Simulation summary

Task: estimate the LAK on r²SCAN geometries result for a Ga atom (bonded to 4 O at 1.84 to 1.87 Å) (the 2nd highest in coupling of 3 such) in amorphous InGaZnO4 (defect-free, quenched sample 8) (remark: such values missed their lab check; a learned potential made the glass).
Answer: quadrupole coupling C_Q of ⁷¹Ga 9.9 MHz